We ran r2SCAN+rVV10 on the etch step (*Ge)(*GeH)2GeF + F(g) → (*GeH)2GeF2 + *Ge• (F• breaking the Ge-Ge back bond) on (110) surface of germanium with one H atop every top-layer Ge atom (1.36 nm² cell) and found that its length of the Ge–F bond formed in the reaction, in the product geometry is 1.75 Å.